Computed values

formula; symmetry; system; method; calculated band gap [eV]; experimental value
Nb2CN; P63/mmc, No. 194; -; PBEsol+DMFT; 0.0; -
PdTe5; Cmmm; at 1.5 GPa; DFT-LDA; 0.0; -
chalcopyrite cadmium silicon arsenide; I-42d, No. 122; -; DD-RSH-CAM; 1.3; band gap = 1.55 eV (chalcopyrite, 298 K, direct)
AlGaCu2S4; I-42m, No. 121; -; HSE; 2.2; -
CdAgNaGeSe4; I-4, No. 82; -; evGW@r²SCAN; 2.2; -
PbRb2I4; C2/m, No. 12; -; DFT-LDA; 2.3; -
GaIn4As4Sb; I-4m2, No. 119; ε_biax = +1.5% in the (001) plane; GGA-PBEsol; 0.0; -
PbGe2S2Se; Cmc21, No. 36; at the lattice parameters of PbSn2S2Se; DD-r²SCANH; 2.0; -
Be2SrN2; I4/mcm, No. 140; at the lattice parameters of BaBe2N2; HSE; 1.9; -
AuNaK2O; P4/mmm, No. 123; -; SCAN0; 2.7; -
Zn3Cd3S5Se; P3m1, No. 156; at the lattice parameters of Mg3Zn3S5Se; B1WC; 2.4; -
CeScSi; I4/mmm; -2% biaxial strain in the (001) plane; HSE; 0.0; -